First-principles data

[RPBE] dangling bond on Si back-bonded to one Ge, one O and one Si near the interface between SiO2 and Si0.5Ge0.5(001) strained to the Si lattice, 0.7 Å into the Si0.5Ge0.5 from interface 2, total charge 0, reaction: Si• + H2O → Si-OH + H (remark: one path at one site in one model; the released atom ends up bonded, not free; the bonds that change differ from those named; only one step of a longer route, starting from an intermediate; not checked against measurements): transition-state energy relative to the isolated neutral dangling bond and gas-phase H2O = 1.24 eV, E_FS relative to neutral DB + H2O(g) = 0.47 eV
[HSE06-D3//r²SCAN+rVV10] WF6 on GaN(10-10) capped by one F per surface Ga and one H per surface N, adsorbed as the whole molecule, 1.01 per square nanometre (remark: not checked against measurements): E_ads (negative for stable adsorption) = -0.51 eV
[r²SCAN+rVV10] bare Ir(111), reaction RuCp2 → C10H9Ru* + H* (dissociative adsorption), 1.02 nm² cell (remark: the saddle may be that of another motion): transition-state interatomic distance of the H–C bond broken in the reaction = 1.11 Å, lower bound on ν‡ (imaginary mode, absolute value) = 42 cm^-1
[DD-r²SCAN] diamond (C), Tc(C) center, overall spin moment 2 μB when the defect charge is +1, 1 μB when it is 0: generalised configuration coordinate offset ΔQ between the +1 and 0 charge states = 0.19 amu^½ Å, peak atomic displacement for the +1/0 charge-state pair = 0.01 Å
[DFT-HSE06] 4H-SiC, C(i)–C(i) pair, overall spin moment 0 μB when the defect charge is +2, 1 μB when it is +1 (remark: from an extrapolated curve; such barriers missed their lab check, and real ones can be far lower): classical e⁻ capture barrier (CCD curve crossing, q_initial = +2) = 1.46 eV
[RPBE at r²SCAN's lattice] orthorhombic HfO2 (hafnium oxide) (space group Pca2_1), N(O)–Sr(Hf) pair, charge -1, at a 3-fold site of O, C1 symmetry, atom: the defect's N, with 1 O, 3 Hf and 1 Sr as neighbours: Einstein wavenumber ν̃_E in the stiffest direction with the remaining atoms held fixed = 697 cm^-1
[DFT-r2SCAN] indium zinc oxide (amorphous, 1 In per 3 Zn), O atom (bonded to 5 Zn; to 4 Zn without the defect; 2.53 Å from the defect) at an O vacancy with one H 2.2 Å away (charge -1; as H on metal; the missing O was bonded to 1 In and 3 Zn; the metals nearest to the vacant site are Zn at 1.6 Å, In at 1.9 Å, Zn at 2.1 Å, Zn at 2.2 Å and Zn at 3.2 Å) (remark: not checked against measurements; a learned potential made the glass; the structure isn't a minimum in HSE06; it may ionize in a larger cell; metals trap two of the electrons, and in HSE06 such forms are almost never as stable as charge +1; without the cell's charged background, about 0.2 eV higher per unit of positive charge; with the core hole its sign may differ): initial-state O 1s core-level shift (CLS) from the mean O binding energy in the defect-free film = 0.39 eV, initial-state oxygen 1s core-electron binding energy minus that of the same atom without the defect = 0.22 eV
[B2GP-PLYP-D3(BJ)//ωB97X-D3(BJ)] gas-phase ion-pair formation e⁻ + W(O)Et4 → W(O)Et3⁺ + C2H5⁻ + e⁻ (remark: not checked against measurements): 0 K thermochemical limit for the reaction = 8.31 eV
[DFT (LDA)] Sr and Sn co-doped wurtzite AlN (8.33% and 8.33% of cation sites, respectively), stress-free, single Al40Sr4Sn4N48 special quasirandom structure, collective polarization reversal through the hexagonal-BN-like intermediate (remark: the same calculation in r2SCAN+rVV10 missed its lab check; real films switch at far lower fields): forward-switching intrinsic E_c, from the steepest gradient of the energy–polarization path = 29.7 MV/cm, homogeneous-switching coercive field from the path's steepest slope, backward = 28.5 MV/cm
[r²SCAN+rVV10] InGaZnO4 (amorphous, surface OH: 6.9 nm⁻²), band of the rock of CH3 bonded to C (the 2nd highest in wavenumber of 3 such; 2 modes per cell) at the reacting site before the step O-H* + O-SiH2(NHtBu)* → (O)2SiH2* + tBuNH2 (earlier: SiH2(NHtBu)2 binds at O-H and loses NHtBu as tBuNH2), cell covering 1.2 square nanometres (remark: such values missed their lab check in r2SCAN+rVV10; one small patch, and a learned potential made the glass): lowest harmonic normal-mode frequency within the band = 1047 cm^-1, harmonic wavenumber of the highest mode in the band = 1059 cm^-1
[r²SCAN on r²SCAN+rVV10 geometries] hydroxylated α-Al2O3(0001) slab carrying 15.3 bridging OH groups per square nanometer of surface, intact adsorbed ClF3, surface coverage 0.73 nm⁻²: vacuum-level shift upon adsorption (vs. the adsorbate-free surface) = 0.80 eV
[PBEsol ΔSCF on HSE06 geometries] SiO2/relaxed Si0.75Ge0.25(001), O atom (bonded to 2 Si at 1.61 to 1.69 Å with an angle of 116°; 3.0 Å from the defect's centre; 0.4 Å into the amorphous SiO2 from the interface) at a Ge dangling bond (backed by two Si and one Ge) (charge -1; 1.0 Å into the Si0.75Ge0.25 from the interface) in a stack (remark: atoms' shifts narrowly missed their lab check; one small model of the interface; the alloy is an ordered stand-in): ΔBE (O 1s, same atom, with defect minus without) = -0.50 eV, O 1s core-level shift in the initial-state approximation, with respect to the same atom in the absence of the defect = -0.47 eV, O 1s ΔBE, final-state part (with defect minus without, same atom) = -0.03 eV
[CCSD(T)//ωB97X-D3(BJ)] the gas-phase dissociative electron attachment e⁻ + HfF4(CO) → HfF3(CO) + F⁻ (remark: not checked against measurements): 0 K thermochemical limit for the reaction = 3.42 eV
[LAK ΔSCF on r²SCAN geometries] amorphous ZrO2 between TiN(001) electrodes with 5.2 more O per nm², Ti atom (bonded to 3 O at 1.90 to 2.24 Å and 4 N at 2.01 to 2.64 Å; bonded to the added O; 0.5 Å outside the electrode's outer plane) at O on N's site (in the electrode's outer plane) in a stack (remark: atoms' shifts narrowly missed their lab check; one small model of the interface): ΔBE (Ti 2p, same atom, with defect minus without) = 0.07 eV
[DFT-r2SCAN] gallium zinc oxide (amorphous, 1 Ga per 5 Zn), O atom (bonded to 4 Zn; to 5 Zn without the defect; 3.00 Å from the defect) at an O vacancy holding two H (charge +2; as one H on metal and a hydroxyl; the missing O was bonded to 1 Ga and 3 Zn; nearest metals Ga at 1.7 Å, Zn at 2.1 Å, Zn at 2.1 Å, Zn at 2.3 Å and Zn at 3.4 Å) (remark: not checked against measurements; a learned potential made the glass; without the cell's charged background, about 0.2 eV higher per unit of positive charge; with the core hole its sign may differ): initial-state O 1s core-level shift (CLS) from the mean O binding energy in the defect-free film = 0.18 eV, initial-state oxygen 1s core-electron binding energy minus that of the same atom without the defect = 0.00 eV
[r²SCAN + one-dimensional multiphonon theory with HSE06 coupling] rhombohedral perovskite LaAlO3, Mn(Al) center, overall spin moment 3 μB when the defect charge is +1, 4 μB when it is 0 (remark: a lower electronic state was found; such values missed their lab check badly, and real capture can be far faster): hole capture cross-section σ_p at room temperature via direct multiphonon emission, defect charge q = 0 before capture = 2.4e-19 cm²
[HSE06 on r²SCAN geometries] cubic GaSb (gallium antimonide) (space group F-43m), Ga vacancy at the Ga-core 90° Shockley partial, Burgers vector 1/6⟨112⟩, line along ⟨110⟩, glide plane (111), core structure: glide set, with the double-period reconstruction, one defect per 17.3 Å of line (remark: not checked against measurements; an electronic state is unsure): most stable charge state at the dislocation core with the Fermi level at mid-gap = 1 e, stable q (bulk site, E_F − E_V = E_g/2) = -3 e, 0/-1 charge-state transition energy in the bulk crystal, away from the dislocation, referenced to the bulk valence band edge = 0.11 eV, -1/-2 charge-state transition energy in the bulk crystal, away from the dislocation, referenced to the bulk valence band edge = 0.21 eV, -2/-3 charge-state transition energy in the bulk crystal, away from the dislocation, referenced to the bulk valence band edge = 0.38 eV
[HISS] quartz (SiO2) (space group P3_221), S(O)–Li(i) pair, overall spin moment 0 μB when the defect charge is +1, 1 μB when it is 0 (remark: one charge is never the lowest (negative U); the pair isn't bound at some charges): generalised configuration coordinate offset ΔQ between the +1 and 0 charge states = 7.72 amu^½ Å, peak atomic displacement for the +1/0 charge-state pair = 1.02 Å
[binary-encounter-Bethe (BEB) theory on G0W0 levels//ωB97X-D3(BJ)] gaseous Fe(CO)4(NCMe), name: (acetonitrile)tetracarbonyliron (remark: not checked against measurements): ⟨σ_ion v⟩ for Maxwellian electrons at kT_e = 2 eV = 8.8e-16 m³/s, ⟨σ_ion v⟩ for Maxwellian electrons at kT_e = 3 eV = 4.9e-15 m³/s, ⟨σ_ion v⟩ for Maxwellian electrons at kT_e = 5 eV = 2.7e-14 m³/s, ⟨σ_ion v⟩ for Maxwellian electrons at kT_e = 10 eV = 1.4e-13 m³/s
[r²SCAN ΔSCF] hexagonal La2O3 (space group P-3m1), Ti on La's site, charge -1, atom: Ti with 4 O at 1.94 to 2.02 Å, part of the defect (remark: such values missed their lab check, which had only other elements; the ground state's spin is unsure): Ti 2p binding energy minus that of titanium substituting for lanthanum in charge state +1 = -2.46 eV, Ti 2p BE shift due to initial-state effects, relative to the Ti-on-La defect at q = +1 = -1.86 eV, final-state contribution to the Ti 2p core-level shift relative to Ti on the La site in charge state +1 = -0.60 eV
[r²SCAN+rVV10] vitreous Y2Si2O7, one H2O molecule, at one cell's bottleneck, in a ring of 3 Y, 3 Si and 6 O atoms, centred 1.67 Å from the nearest atom of the undisturbed glass, closest contact H to O 1.72 Å (remark: a learned potential made the glass; for the intact gas, which may also react with the glass; a lower path may be missing): hopping distance for the barrier crossing = 2.6 Å, maximum net displacement of a glass atom in the jump over the barrier = 0.7 Å, E_m of that single hop from its higher-energy site (coarser settings) = 0.10 eV, barrier height of that single hop above the lower of its two minima, at coarser numerical settings = 1.27 eV
[r²SCAN+rVV10] vitreous MgAl2O4, one N2 molecule, at one cell's bottleneck, in a ring of 3 Al, 3 Mg and 6 O atoms, centred 1.55 Å from the nearest atom of the undisturbed glass, closest contact N to Mg 2.11 Å (remark: a learned potential made the glass; bonds of the glass change; a lower path may be missing): hopping distance for the barrier crossing = 3.8 Å, maximum net displacement of a glass atom in the jump over the barrier = 0.9 Å, E_m of that single hop from its higher-energy site (coarser settings) = 1.81 eV, barrier height of that single hop above the lower of its two minima, at coarser numerical settings = 2.19 eV
[LAK on r²SCAN geometries] indium zinc oxide (amorphous, 1 In per 1 Zn), O atom (bonded to 1 In and 3 Zn at 1.92 to 2.08 Å), defect-free quenched configuration #5 (remark: such values missed their lab check; a learned potential made the glass): electric quadrupole coupling constant C_Q of the O-17 nucleus = 3.23 MHz
[BEEF-vdW + harmonic transition-state theory on rescaled rev-vdW-DF2 geometries and vibrations] F diffusion away from the bulk at the Si-terminated TaSi2(10-12) surface, F adlayer at 4.9 at./nm² (5 at./cell), only the most weakly held atom starting below the surface, from its energetically preferred site within a depth of 2.15 Å to its preferred surface site (remark: not checked against measurements; a host atom moved far off its site): rate constant at 200 °C expressed as log₁₀(k/s⁻¹) = 9.5, rate constant at 300 °C expressed as log₁₀(k/s⁻¹) = 10.1, rate constant at 400 °C expressed as log₁₀(k/s⁻¹) = 10.5